First-principles data

TiS2 (titanium sulfide) (P-3m1) (under biaxial strain of +2.4% in the (0001) plane) was studied in PBE+D2, where its lowest zone-center optical phonon frequency (negative if imaginary) equals 105.2 cm^-1.

TaMoSe4 (tantalum molybdenum selenide) (P-6m2) (under biaxial strain of +1% in the (0001) plane) was studied in PBE+D3(BJ), where its lowest zone-center optical phonon frequency (negative if imaginary) equals 28.45 cm^-1.

Within rigid-ion Morse (force field), GeSi2O6 (C222) is found to have a lowest zone-center optical phonon frequency (negative if imaginary) of -60.29 cm^-1.

Within MACE-MPA-0 (machine-learned potential), hexagonal MoP (-1% uniaxial strain parallel to [11-20]) is found to have a lowest zone-center optical phonon frequency (negative if imaginary) of 200.2 cm^-1.

α-quartz SiO2 (P3221) (-2% biaxial strain in the (0001) plane) was studied in DFT-PBE, where its lowest zone-center optical phonon frequency (negative if imaginary) equals 125.2 cm^-1.

Ni2Si (nickel silicide) (Fm-3m) was studied in DFT-PBE, where its lowest zone-center optical phonon frequency (negative if imaginary) equals 238.3 cm^-1.

hcp Ag (P63/mmc) (-2% biaxial strain in the (0001) plane) was studied in DFT (LDA), where its lowest zone-center optical phonon frequency (negative if imaginary) equals 68.92 cm^-1.

Within DFT (r2SCAN), chalcopyrite AgInS2 (under biaxial strain of -1% in the (110) plane) is found to have a lowest zone-center optical phonon frequency (negative if imaginary) of 29.70 cm^-1.

zinc blende Si0.5Ge0.5 (under biaxial strain of +1.2% in the (110) plane) was studied in GFN1-xTB (tight binding), where its lowest zone-center optical phonon frequency (negative if imaginary) equals 316.7 cm^-1.

Within EAM (force field), TiTaW2 intermetallic (Pmmm) is found to have a lowest zone-center optical phonon frequency (negative if imaginary) of 96.69 cm^-1.

TlAgI2 (thallium silver iodide) (P4/mmm) was studied in DFT-PBEsol, where its lowest zone-center optical phonon frequency (negative if imaginary) equals -40.82 cm^-1.

CuPt-ordered InGaSb2 (R3m) (-1% uniaxial strain along [11-20]) was studied in DFT-PBEsol, where its lowest zone-center optical phonon frequency (negative if imaginary) equals 32.59 cm^-1.

InScO3 (indium scandium oxide) (P63/mmc) was studied in SevenNet-0 (machine-learned potential), where its lowest zone-center optical phonon frequency (negative if imaginary) equals 66.93 cm^-1.

Within PET-OMat-S (machine-learned potential), NbWAl6 (P4/mmm) (at 16 GPa) is found to have a lowest zone-center optical phonon frequency (negative if imaginary) of 137.5 cm^-1.

BaCd2P2 (barium cadmium phosphide) (P-3m1) (+1.6% equibiaxial strain in (0001), other strain components zero) was studied in DFT-PBE, where its lowest zone-center optical phonon frequency (negative if imaginary) equals 64.69 cm^-1.

ZrSiC2 (R3m) (under biaxial strain of +4.5% in the (0001) plane) was studied in PET-OMat-S (machine-learned potential), where its lowest zone-center optical phonon frequency (negative if imaginary) equals 152.1 cm^-1.

Within DFT (LDA), In3PAs2 (I-4m2) is found to have a lowest zone-center optical phonon frequency (negative if imaginary) of 51.51 cm^-1.

Within SevenNet-0 (machine-learned potential), AgAu2Bi intermetallic (F-43m) is found to have a lowest zone-center optical phonon frequency (negative if imaginary) of 45.04 cm^-1.

BiTeCl (P63mc) (under biaxial strain of +1% in the (0001) plane) was studied in PBE+D3(BJ), where its lowest zone-center optical phonon frequency (negative if imaginary) equals 20.70 cm^-1.

ScCuOTe (Pmm2) (under biaxial strain of +1% in the (001) plane) was studied in SevenNet-l3i5 (machine-learned potential), where its lowest zone-center optical phonon frequency (negative if imaginary) equals 53.84 cm^-1.

CdI2-type PtSe2 (under biaxial strain of +1.2% in the (0001) plane) was studied in PBE+D3(BJ), where its lowest zone-center optical phonon frequency (negative if imaginary) equals 155.5 cm^-1.

WSTe (P-3m1) (under biaxial strain of -2.25% in the (0001) plane) was studied in PBE+D3(BJ), where its lowest zone-center optical phonon frequency (negative if imaginary) equals 29.37 cm^-1.

Within GFN1-xTB (tight binding), ordered PbTe0.25Se0.75 (Pm-3m) (-3.6% uniaxial strain parallel to [111]) is found to have a lowest zone-center optical phonon frequency (negative if imaginary) of -70.18 cm^-1.

TaAs (tantalum arsenide) (I41md) was studied in DFT-PBE, where its lowest zone-center optical phonon frequency (negative if imaginary) equals 117.7 cm^-1.